The etch step (*O)SiF3 + CF4(g) → *OCF3 + SiF4(g) (CF4 breaking the last Si-O back bond; once the site has reacted with 1 HF) on (0001) face of alpha-quartz SiO2 bearing 9.7 fluorine atoms per square nanometer (1.44 nm² supercell) was studied in r2SCAN+rVV10 (remark: not checked against measurements), where its adsorption energy before reaction (negative if bound) equals -0.22 eV, its reaction energy (from the separated reactants to the separated products) equals 0.11 eV, its reaction energy (from the separated reactants to the adsorbed products, before desorption) equals -0.13 eV and its desorption energy of the gaseous product equals 0.25 eV.